1. substrate-free HfO₂ film 6 cation layers thick, cut parallel to the (001) plane of the monoclinic P21/c crystal, 2×1 cell, bare, doped with 1 Nb for Hf and 1 N for O per 53 Å² cell, dopants in the second cation layer: r²SCAN+rVV10 (remark: not checked against measurements) minimum separation d_min between niobium and nitrogen atoms 1.92 Å, average change in bond vectors far from the dopants 0.01 Å